DFT results

harmonic transition-state theory on r²SCAN+rVV10//rev-vdW-DF2 run on BH2F(a) → BHF(a) + H(a) on the Mo(110) facet (remark: the same calculation in rev-vdW-DF2 missed its lab check on barriers) finished: log10 of the backward rate constant in s⁻¹ (300 °C, per site at unit coverages) = 8.7, log10 of the reaction probability per collision from the gas (300 °C) = 0.0
harmonic transition-state theory on rev-vdW-DF2 run on the reaction CH2OH* → CH2* + OH* on Mo/N-terminated β-Mo2N(001) (remark: this method missed its lab check on barriers) finished: log10 of the backward rate constant in s⁻¹ (300 °C, per site at unit coverages) = -1.3
harmonic transition-state theory on RPBE//rev-vdW-DF2 run on CHOH* → HCO* + H* on the Si-terminated tetragonal MoSi2(112) surface finished: log10 of the backward rate constant in s⁻¹ (300 °C, per site at unit coverages) = 3.3
harmonic transition-state theory on r²SCAN+rVV10//rev-vdW-DF2 run on the reaction TiCpCl* → TiCl* + (Cp)* on Si-terminated C49-TiSi2(021) (axes a < c < b) (remark: the same calculation in rev-vdW-DF2 missed its lab check on barriers; the barrier may be far too high, as the path may not begin at the reactant's lowest pose; DFT didn't follow the whole path) finished: log10 of the backward rate constant in s⁻¹ (300 °C, per site at unit coverages) = 9.9
harmonic transition-state theory on RPBE//rev-vdW-DF2 run on Ni(CO)4* → Ni(CO)3* + CO* on Si-terminated NiSi2(111) finished: log10 of the backward rate constant in s⁻¹ (300 °C, per site at unit coverages) = 5.6, log10 of the reaction probability per collision from the gas (300 °C) = -14.8
harmonic transition-state theory on r²SCAN+rVV10//rev-vdW-DF2 run on reaction N2H4* + F* → NH2NH* + HF* on the Ru(0001) surface (remark: the same calculation in rev-vdW-DF2 missed its lab check on barriers; a lower minimum than the products' lies just after the saddle) finished: log10 of the backward rate constant in s⁻¹ (300 °C, per site at unit coverages) = 8.8
harmonic transition-state theory on r²SCAN+rVV10//rev-vdW-DF2 run on the reaction Al(CH3)* → Al* + CH3* on Al/Ni-terminated NiAl(110) precovered with 12.8 Al per nm², 0.94 nm² cell (remark: the same calculation in rev-vdW-DF2 missed its lab check on clean surfaces' barriers; the surface itself rearranges) finished: log10 of the backward rate constant in s⁻¹ (300 °C, per site at unit coverages) = 9.9
harmonic transition-state theory on r²SCAN+rVV10//rev-vdW-DF2 run on splitting of chemisorbed SiHOCH3 into adsorbed SiOCH3 and a hydrogen adatom on Si-terminated NbSi2(10-12) (remark: the same calculation in rev-vdW-DF2 missed its lab check on barriers) finished: log10 of the backward rate constant in s⁻¹ (300 °C, per site at unit coverages) = 8.9
harmonic transition-state theory on r²SCAN+rVV10//rev-vdW-DF2 run on Ir(CH2CHCH2)2* dissociation into Ir(CH2CHCH2)* and CH2CHCH2* on the Al/Ir-terminated IrAl(110) surface (remark: the same calculation in rev-vdW-DF2 missed its lab check on barriers; no saddle, and the path may rise further) finished: log10 of the backward rate constant in s⁻¹ (300 °C, per site at unit coverages) = 6.1
harmonic transition-state theory on r²SCAN+rVV10//rev-vdW-DF2 run on conversion of Co(cyclo[CCHCHCHCH])* to Co* and cyclo[CCHCHCHCH]* on CoAl(110) with both Al and Co in the terminating layer (remark: the same calculation in rev-vdW-DF2 missed its lab check on barriers; the energy of spin polarization is rev-vdW-DF2's; the program warned about an electronic state; the saddle has no imaginary mode on a rigid slab; may be too high, as its change with spin is borrowed; the slab's lower magnetic state isn't used) finished: log10 of the backward rate constant in s⁻¹ (300 °C, per site at unit coverages) = 11.5
harmonic transition-state theory on rev-vdW-DF2 run on the reaction Al(CH3)3Cl* + RhCl2* → Al(CH3)2Cl* + Rh(CH3)Cl2* on Rh(111) (remark: this method missed its lab check on barriers; only an estimate, as no saddle converged; further bonds break past the saddle) finished: log10 of the backward rate constant in s⁻¹ (300 °C, per site at unit coverages) = 1.3
harmonic transition-state theory on RPBE//rev-vdW-DF2 run on the reaction Al(CH3)2BrCl* → Al(CH3)2Cl* + Br* on Al-terminated Al3Ti(110) (remark: an adsorbate has partly split) finished: log10 of the backward rate constant in s⁻¹ (300 °C, per site at unit coverages) = 9.3
harmonic transition-state theory on optB88-vdW//rev-vdW-DF2 run on reaction cyclo[CH(SiH3)CHCHCHCH]* → (Cp)* + SiH3* on Si-terminated TaSi2(10-12) (remark: the same calculation in rev-vdW-DF2 missed its lab check on barriers) finished: log10 of the backward rate constant in s⁻¹ (300 °C, per site at unit coverages) = 4.8, log10 of the reaction probability per collision from the gas (300 °C) = -0.1
harmonic transition-state theory on RPBE//rev-vdW-DF2 run on *Ti(N(CH3)2)2Cl2 + *AlH3 → *Ti(N(CH3)2)2Cl + *AlH3Cl on γ-TiAl(110) (Al-terminated) (remark: a bond is so stretched that an adsorbate may be little more than its pieces; further bonds break past the saddle) finished: log10 of the backward rate constant in s⁻¹ (300 °C, per site at unit coverages) = -3.3
harmonic transition-state theory on RPBE//rev-vdW-DF2 run on IrCl2(a) → IrCl(a) + Cl(a) on the Ir(111) facet finished: log10 of the backward rate constant in s⁻¹ (300 °C, per site at unit coverages) = 10.0
harmonic transition-state theory on RPBE//rev-vdW-DF2 run on the reaction cyclo[CH(SiCl3)CHCHCHCH]* → (Cp)* + SiCl3* on Si-terminated Mo3Si(110) finished: log10 of the backward rate constant in s⁻¹ (300 °C, per site at unit coverages) = -3.6, log10 of the reaction probability per collision from the gas (300 °C) = -17.6